Computed values

- Zn3NiTe5 [P1]: r2SCAN+rVV10 density 6.17 g/cm³, energy above competing phases 52 meV/atom, cohesive energy 2.88 eV/atom, states at Fermi level 0.20 per eV per atom